Calculated properties

PBEsol + dilute-defect thermodynamics gives hafnium disilicide [Cmcm] (0.2 at% Si above stoichiometry) (remark: the same calculation in r2SCAN missed its lab check on diffusion in compounds) an effective activation energy at 300 °C of diffusion by the Si vacancy, formation plus migration (along a) of 2.54 eV, an effective activation energy at 300 °C of diffusion by the Hf antisite-vacancy pair, formation plus migration (along a) of 7.11 eV and an effective activation energy at 300 °C of diffusion by the Si interstitial, formation plus migration (along a) of 3.89 eV. r2SCAN + dilute-defect thermodynamics predicts that titanium disilicide [Fddd] (0.2 at% Ti above stoichiometry, a = short axis, b = intermediate axis, c = long axis) (remark: this method missed its lab check on diffusion in compounds) has an effective activation energy at 300 °C of diffusion by the Si vacancy, formation plus migration (along c) of 2.43 eV, an effective activation energy at 300 °C of diffusion by the Ti vacancy, formation plus migration (along c) of 8.00 eV, an effective activation energy at 300 °C of diffusion by the Si interstitial, formation plus migration (along c) of 3.51 eV and an effective activation energy at 300 °C of diffusion by the Ti interstitial, formation plus migration (along c) of 3.23 eV.